Bi2O2(SO4) (C2/c), (10-1) slab
functional: band alignment (HSE06, as a correction to r2SCAN+rVV10)
remark: about 0.9 eV less on a face of like energy
HSE06 conduction band offset at the most stable surface relative to rutile TiO2: 2.48 eV

Zn2TeI3 (P2_1/c), (10-2) slab, against: TiO2
functional: band alignment (HSE06, as a correction to r2SCAN+rVV10)
HSE06 conduction band offset at the most stable surface relative to rutile TiO2: 0.89 eV
HSE06 hole injection barrier from rutile TiO2: -1.46 eV
min(CBO, VBO) with respect to rutile TiO2 (HSE06): -1.46 eV